Relaxed structures from a DFT study of the gas-phase abstraction Ir(Me-amd)(CO)2 + NH2 → Ir(CH3NC(CH2)NCH3)(CO)2 + NH3; Me-amd: N,N'-dimethylacetamidinate

They can include metastable forms and fragments. Learned potentials proposed many of the starting structures.

The reactants' complex (6 C, 11 H, 1 Ir, 3 N and 2 O atoms, doublet), relaxed in ωB97X-D3(BJ):
23
pbc="F F F"
Ir -1.098 1.372 -0.335
C 2.054 1.369 0.596
H 2.022 2.464 0.684
H 3.017 1.104 0.127
H 2.038 0.943 1.616
N 0.932 0.931 -0.202
C 0.752 -0.32 -0.618
C 1.729 -1.441 -0.455
H 2.758 -1.068 -0.377
H 1.477 -1.979 0.473
H 1.663 -2.145 -1.296
N -0.466 -0.441 -1.141
C -1.076 -1.709 -1.468
H -0.435 -2.309 -2.137
H -1.295 -2.313 -0.568
H -2.022 -1.526 -1.995
C -1.222 3.018 0.517
O -1.256 4.027 1.062
C -2.931 1.343 -0.637
O -4.06 1.28 -0.833
N -0.542 -1.114 2.196
H -1.084 -1.194 3.065
H -0.955 -0.292 1.726
